Simulation summary

bare C54-TiSi2(001), surface Ti atom (bonded to 6 Si, and to C of the adsorbate; 0.1 Å below the adsorbate-free surface's top heavy atom; one of 2 alike) beside reacted CF (split into C (on Si and Ti) and F (on Ti)), coverage 0.64 per nm² by RPBE ΔSCF on r2SCAN+rVV10 geometries (remark: its lab check passed, but had no case like this; the thin slab distorts; the surface is metastable, as it has a lower form; its calibration, in a metal, may not carry over; other products may be lower) -> core-level Ti 2p3/2 binding energy (from the Fermi level, calibrated to one measured line) 453.84 eV
bare anatase TiO2(101), surface Ti atom (bonded to 5 O, and to N of the adsorbate; 0.8 Å below the adsorbate-free surface's top heavy atom) beside intact adsorbed N2O, coverage 0.86 per nm² by r2SCAN ΔSCF on r2SCAN+rVV10 geometries (remark: its calibration, in a metal, may not carry over; less sure for a transition metal in a compound) -> core-level Ti 2p3/2 binding energy (from the vacuum level of the adsorbate-free surface, calibrated to one measured line) 463.38 eV
metal-insulator-metal stack of monoclinic (010) HfO₂ with (001) TiN electrodes, Ti atom (bonded to 5 N at 2.02 to 2.17 Å and 1 O at 2.18 Å; bonded to the added O; 4.2 Å into the electrode from the electrode's outer plane) at O on N's site (4.2 Å into the electrode from the electrode's outer plane) in a stack by PBEsol ΔSCF on r2SCAN geometries (remark: atoms' shifts narrowly missed their lab check; one small model of the interface; the stack has a lower, rebuilt form) -> core-level Ti 2p3/2 binding energy (from the Fermi level, calibrated to one measured line) 455.47 eV, core-level Ti 2p binding-energy shift (relative to the mean line inside the electrode without the defect) -0.05 eV, initial-state part of the Ti 2p shift (relative to the mean line inside the electrode without the defect) 0.00 eV, final-state (screening) part of the Ti 2p shift (relative to the mean line inside the electrode without the defect) -0.05 eV
bare TiN (100) substrate, surface Ti atom (bonded to 5 N, and to Si of the adsorbate; 0.1 Å below the adsorbate-free surface's top heavy atom) beside reacted SiI4 (split into I3Si (on Ti) and I (on Ti)), surface coverage 0.86 nm⁻² by PBEsol ΔSCF on r2SCAN+rVV10 geometries (remark: its lab check passed, but had no case like this; its calibration, in a metal, may not carry over; other products may be lower) -> core-level Ti 2p3/2 binding energy (from the Fermi level, calibrated to one measured line) 454.71 eV
clean Ti(0001), surface Ti atom (bonded to 9 Ti, and to O of the adsorbate; level with the adsorbate-free surface's top heavy atom) beside reacted EtOH (split into C2H5O (on Ti) and H (on Ti)), surface coverage 0.84 nm⁻² by RPBE ΔSCF on r2SCAN+rVV10 geometries (remark: its lab check passed, but had no case like this; other products may be lower) -> core-level Ti 2p3/2 binding energy (from the Fermi level, calibrated to one measured line) 453.81 eV, core-level Ti 2p3/2 binding-energy shift (relative to the substrate's own line) 0.07 eV